We ran r²SCAN on orthorhombic ScRuAl [#62] and found that its ρλ along the worst axis is 22.4 ×10⁻¹⁶ Ω m².
When hexagonal CsNpPo2 [#194] is calculated with r2SCAN+rVV10 shifted to the HSE06 gap, the ordinary refractive index at 589 nm is 3.23 and the index of refraction for c-polarized light (589 nm) is 2.85.